DFT results

We ran TASK on AlO (Imm2) (-3% biaxial strain in the (010) plane, other dimensions held) and found that its hole mass (harmonic mean over directions) is 0.982 m_e.

When Cl6InY (C2/c) is calculated with r2SCAN+D3(BJ), the hole mass (harmonic mean over directions) is 1.593 m_e.

When Br2GeI2Rb2 (I4/mmm) is calculated with DFT (r2SCAN), the hole mass (harmonic mean over directions) is 0.177 m_e, the shear modulus (Hill average) is 7.58 GPa, the Young's modulus (Hill average) is 19.69 GPa, the elastic constant C11 is 39.30 GPa and the elastic constant C12 is 8.28 GPa.

When BaBi2Ca4O2 (Pmm2) is calculated with DFT (r2SCAN), the hole mass (harmonic mean over directions) is 0.222 m_e, the shear modulus (Hill average) is 25.10 GPa, the Young's modulus (Hill average) is 64.48 GPa, the Poisson's ratio (Hill average) is 0.284 and the longitudinal speed of sound in a polycrystal is 4.000 km/s.

When BiF6Tl (Fm-3m) (-2.4% uniaxial strain along [001]) is calculated with GLLB-SC (remark: doubtful: the differences between the cells may be largely numerical noise or rounding), the hole mass (harmonic mean over directions) is 0.967 m_e.

We ran HSEsol on Na2Sb2Th (P-3m1) (remark: doubtful) and found that its hole mass (harmonic mean over directions) is 0.312 m_e.

When BeSeTeZn (P3m1) is calculated with DFT (r2SCAN), the hole mass (harmonic mean over directions) is 0.345 m_e.

When F5K2NaOZr (I4mm) is calculated with DFT (r2SCAN), the hole mass (harmonic mean over directions) is 4.814 m_e.

We ran DFT (PBEsol) on O4TaYb (I41/amd) (remark: 4f levels left out) and found that its hole mass (harmonic mean over directions) is 1.918 m_e, its shear modulus (Hill average) is 36.40 GPa, its Young's modulus (Hill average) is 101.0 GPa, its elastic constant C11 is 258.1 GPa and its elastic constant C12 is 91.22 GPa.

We ran DFT (r2SCAN) on MgCN2 (P63/mmc) and found that its hole mass (harmonic mean over directions) is 1.277 m_e.

We ran DFT (LDA) on F6PdSr (R-3) (remark: doubtful) and found that its hole mass (harmonic mean over directions) is 2.933 m_e.

We ran DFT (r2SCAN) on GeO3Sn (Cmcm) (remark: doubtful) and found that its hole mass (harmonic mean over directions) is 0.556 m_e.

We ran r2SCAN+D3(BJ) on MgO8SiZn5 (Immm) and found that its hole mass (harmonic mean over directions) is 0.881 m_e.

We ran SOGGA on Sr5Se4Te (I4/m) and found that its hole mass (harmonic mean over directions) is 0.380 m_e, its shear modulus (Hill average) is 27.35 GPa, its Young's modulus (Hill average) is 67.80 GPa, its elastic constant C11 is 94.69 GPa and its elastic constant C12 is 22.91 GPa.

When Pb2S2SeZn (Cmc21) is calculated with DFT (LDA), the hole mass (harmonic mean over directions) is 0.753 m_e.

When B2CaF8 (P-3m1) (+1.6% biaxial strain in the (0001) plane) is calculated with mBEEF (remark: doubtful), the hole mass (harmonic mean over directions) is 8.436 m_e.